Computed values

| Formula | Case | Method | Remark | Result |
|---|---|---|---|---|
| bare W(110) | TaCl5 adsorbed on a full inhibitor layer of aniline (bound by aniline → C6H6N* + ½ H2; 2.0 per nm²), less one molecule per cell,, 1.48 nm² cell | transition-state theory on optB88-vdW//r²SCAN+rVV10 | not checked against measurements; with estimated vibrations | activation energy of non-dissociative desorption at 400 °C (Arrhenius) 4.18 eV; 250 °C rate constant for desorption as the intact molecule, as log10(k/s⁻¹) -22.5; 400 °C rate constant for desorption as the intact molecule, as log10(k/s⁻¹) -13.5; 550 °C rate constant for desorption as the intact molecule, as log10(k/s⁻¹) -7.8 |
| a-Si3N4 surface at coverages of 4.3 nm⁻² for F and 4.3 nm⁻² for NH | RuO4 adsorbed, 1.16 nm² cell | transition-state theory on rev-vdW-DF2//r²SCAN+rVV10 | not checked against measurements; one patch of a glass that a learned potential made; the slab has a lower form | activation energy of non-dissociative desorption at 250 °C (Arrhenius) 0.36 eV; 150 °C rate constant for desorption as the intact molecule, as log10(k/s⁻¹) 10.9; 250 °C rate constant for desorption as the intact molecule, as log10(k/s⁻¹) 11.8; 350 °C rate constant for desorption as the intact molecule, as log10(k/s⁻¹) 12.3; 450 °C rate constant for desorption as the intact molecule, as log10(k/s⁻¹) 12.7 |
| amorphous SiO2 film surface with an areal OH density of 4.1/nm² | methoxo(methyl)bis(methylcyclopentadienyl)hafnium adsorbed on a full inhibitor layer of butylphosphonic acid (bound by BuPO3H2 + OH* → PC4H10O3* + H2O; 3.4 per nm²), 1.45 nm² cell | transition-state theory on optB88-vdW//r²SCAN+rVV10 | not checked against measurements; one patch of a glass that a learned potential made; the slab has a lower form; with estimated vibrations | activation energy of non-dissociative desorption at 250 °C (Arrhenius) 1.13 eV; 150 °C rate constant for desorption as the intact molecule, as log10(k/s⁻¹) 5.2; 250 °C rate constant for desorption as the intact molecule, as log10(k/s⁻¹) 7.8; 350 °C rate constant for desorption as the intact molecule, as log10(k/s⁻¹) 9.6 |
| TiN (100), bare | bis(ethylbenzene)molybdenum adsorbed on a full inhibitor layer of aniline (bound by aniline → C6H6N* + ½ H2; 4.5 per nm²), 1.78 nm² cell | transition-state theory on optB88-vdW//r²SCAN+rVV10 | not checked against measurements; a structure isn't fully relaxed; with estimated vibrations | activation energy of non-dissociative desorption at 250 °C (Arrhenius) 0.80 eV; 150 °C rate constant for desorption as the intact molecule, as log10(k/s⁻¹) 8.9; 250 °C rate constant for desorption as the intact molecule, as log10(k/s⁻¹) 10.8; 350 °C rate constant for desorption as the intact molecule, as log10(k/s⁻¹) 12.0 |
| amorphous Ta2O5 film surface with an areal OH density of 4.7/nm² | tetrakis(dimethylamido)hafnium adsorbed on a full inhibitor layer of butanethiol (bound by BuSH + OH* → C4H9S* + H2O; 3.1 per nm²), less one molecule per cell,, 1.27 nm² cell | transition-state theory on ωB97M-V//r²SCAN+rVV10 | not checked against measurements; one patch of a glass that a learned potential made; the slab has a lower form; with estimated vibrations | activation energy of non-dissociative desorption at 250 °C (Arrhenius) 1.62 eV; 150 °C rate constant for desorption as the intact molecule, as log10(k/s⁻¹) 4.5; 250 °C rate constant for desorption as the intact molecule, as log10(k/s⁻¹) 8.2; 350 °C rate constant for desorption as the intact molecule, as log10(k/s⁻¹) 10.7 |
| amorphous Al2O3 film surface with an areal OH density of 7.2/nm² | tricarbonyl(cycloheptatriene)molybdenum adsorbed on a full inhibitor layer of (dimethylamino)trimethylsilane (bound by SiMe3(NMe2) + H* → SiC3H9* + C2H7N; 2.7 per nm²), less one molecule per cell,, 1.11 nm² cell | transition-state theory on r²SCAN+rVV10 | not checked against measurements; one patch of a glass that a learned potential made; the slab has a lower form; with estimated vibrations | activation energy of non-dissociative desorption at 250 °C (Arrhenius) 0.97 eV; log10 of the attempt frequency for molecular desorption in s⁻¹ at 250 °C 19.9; 150 °C rate constant for desorption as the intact molecule, as log10(k/s⁻¹) 8.3; 250 °C rate constant for desorption as the intact molecule, as log10(k/s⁻¹) 10.5; 350 °C rate constant for desorption as the intact molecule, as log10(k/s⁻¹) 12.0 |
| clean Cu(111) | tetrakis(dimethylamido)hafnium adsorbed on a full inhibitor layer of trichloro(propyl)silane (bound by Si(nPr)Cl3 → SiC3H7Cl2* + Cl*; 2.0 per nm²), less one molecule per cell,, 1.48 nm² cell | transition-state theory on optB88-vdW//r²SCAN+rVV10 | not checked against measurements; with estimated vibrations | activation energy of non-dissociative desorption at 250 °C (Arrhenius) 1.43 eV; 150 °C rate constant for desorption as the intact molecule, as log10(k/s⁻¹) 2.1; 250 °C rate constant for desorption as the intact molecule, as log10(k/s⁻¹) 5.3; 350 °C rate constant for desorption as the intact molecule, as log10(k/s⁻¹) 7.5 |
| hydroxylated monoclinic ZrO2(-111), with 4.5 bridging OH per nm² | bis(ethylcyclopentadienyl)ruthenium adsorbed on a full inhibitor layer of butanethiol (bound by BuSH + OH* → C4H9S* + H2O; 3.0 per nm²), less one molecule per cell,, 1.33 nm² cell | transition-state theory on r²SCAN+rVV10 | not checked against measurements; with estimated vibrations | activation energy of non-dissociative desorption at 250 °C (Arrhenius) 0.95 eV; log10 of the attempt frequency for molecular desorption in s⁻¹ at 250 °C 18.2; 150 °C rate constant for desorption as the intact molecule, as log10(k/s⁻¹) 6.8; 250 °C rate constant for desorption as the intact molecule, as log10(k/s⁻¹) 9.0; 350 °C rate constant for desorption as the intact molecule, as log10(k/s⁻¹) 10.5 |